Computed values

| Formula | Space group | Theory | Real permittivity ε′ at 633 nm | Imaginary relative permittivity (2nk) at 633 nm |
|---|---|---|---|---|
| Zr₃C₂N | C2/c, #15 | DFT-r2SCAN | 3.8 | 5.0 |